DFT results

At the LDA + Landauer transport level, Mn substituting for Cu at the Σ5 (310)[001] symmetric tilt grain boundary in θ-CuAl2 (2.2 solute atoms per nm²) (remark: the same calculation in r2SCAN missed its lab check on pure metals' clean boundaries; may include another fault beside the boundary; the solute hardly binds there; the solute's site lies off the boundary plane; the functionals differ widely on the added resistance; what a magnetic solute adds depends strongly on the functional; the functionals differ on the solute's moment; may not be converged) shows a specific resistance of one spin channel alone (spin up) of 1.39 fΩ m² and a specific resistance of one spin channel alone (spin down) of 1.96 fΩ m².

At the PBEsol + Landauer transport level, Mn at the [1-10] Σ19 (331) symmetric tilt GB in fcc Cu (substituting for Cu, 3.59 solute atoms per nm²) (remark: the same calculation in r2SCAN missed its lab check on pure metals' clean boundaries; what a magnetic solute adds depends strongly on the functional; may not be converged) shows a specific resistance of one spin channel alone (spin up) of 0.555 fΩ m² and a specific resistance of one spin channel alone (spin down) of 1.02 fΩ m².

According to PBEsol + Landauer transport, substitutional Mn on Si sites at the (101) twin boundary in C54 TiSi2 (1.24 solute atoms per nm², with a the shortest axis and c the longest) (remark: the same calculation in r2SCAN missed its lab check on pure metals' clean boundaries; what a magnetic solute adds depends strongly on the functional; may not be converged) has a specific resistance of one spin channel alone (spin up) of 2.14 fΩ m² and a specific resistance of one spin channel alone (spin down) of 2.57 fΩ m².

At the LDA + Landauer transport level, Mn substituting for Al at the Σ7 (321)[-111] symmetric tilt grain boundary in CsCl-type RuAl (3.0 solute atoms per nm²) (remark: the same calculation in r2SCAN missed its lab check on pure metals' clean boundaries; the solute hardly binds there; the solute's site lies off the boundary plane; what a magnetic solute adds depends strongly on the functional; may not be converged) shows a specific resistance of one spin channel alone (spin up) of 2.91 fΩ m² and a specific resistance of one spin channel alone (spin down) of 2.97 fΩ m².